First-principles data

1. (001)-oriented monoclinic HfO2 after surface hydroxylation (7.6 × 10¹⁴ OH/cm² in bridging sites), F atom (bonded to 2 Hf of the surface) of reacted XeF2 (split into Xe (with no bond to the surface) and 2 × F (on Hf)), surface coverage 0.95 nm⁻²: r²SCAN+rVV10 (remark: other products may be lower) minimum adsorbate–substrate bond length d(F–Hf) 1.99 Å, longest F–Hf(surf) bond length 2.16 Å, Δz above the uppermost heavy atom of the adsorbate-free surface -0.2 Å